{"formula": "β-Si3N4(0001) with 6.0 Si-H and 6.0 NH per nm²", "case": "one impact of a neutral 25 eV Ar atom, incident along the normal, aimed at a point 0.1 Å from the highest Si atom, on a line that passes 0.90 Å from H 1.0 Å above the top and 0.10 Å from Si 0.1 Å below the top, slab at 0 K, at the moment of the greatest force on the projectile", "xc": "PBEsol on r²SCAN geometries", "remark": "not checked against measurements; one trajectory, not a mean", "potential energy (relative to the slab at rest and the projectile far away) [eV]": 13.95}